First-principles data

formula & system & functional & remark & result \\
\hline
V_Si + 4 H near the Si$_{2}$N$_{2}$O/Si(001) interface & distance from interface 1 into the Si: 3.5 Å & r²SCAN & one site in one model; this method missed its lab check & Si-H bond length (charge state 0) 1.486 Å; harmonic Si-H stretch wavenumber (charge state 0) 2205 cm-1; anharmonic Si-H stretch wavenumber (charge state 0) 2136 cm-1; harmonic Si-D stretch wavenumber (charge state 0) 1587 cm-1; anharmonic Si-D stretch wavenumber (charge state 0) 1551 cm-1 \\
H-decorated V_O near the interface of SiO$_{2}$ on relaxed (unstrained) Si$_{0.25}$Ge$_{0.75}$(001) & within non-crystalline SiO$_{2}$, 0.0 Å from interface no. 1 & r²SCAN & one site in one model; this method missed its lab check & Si-H bond length (charge state -1) 1.516 Å; harmonic Si-H stretch wavenumber (charge state -1) 1991 cm-1; anharmonic Si-H stretch wavenumber (charge state -1) 1916 cm-1; harmonic Si-D stretch wavenumber (charge state -1) 1433 cm-1; anharmonic Si-D stretch wavenumber (charge state -1) 1394 cm-1 \\
O vacancy with added H and Cl near the interface of nitrided SiO2 on the polar faces of 4H-SiC & interface 1, 4H-SiC(0001) (Si face) against nitrided a-SiO$_{2}$, site 0.9 Å into the SiO$_{2}$ & r²SCAN & one site in one model; this method missed its lab check & Si-H bond length (charge state 0) 1.461 Å; harmonic Si-H stretch wavenumber (charge state 0) 2342 cm-1; anharmonic Si-H stretch wavenumber (charge state 0) 2282 cm-1; harmonic Si-D stretch wavenumber (charge state 0) 1685 cm-1; anharmonic Si-D stretch wavenumber (charge state 0) 1654 cm-1 \\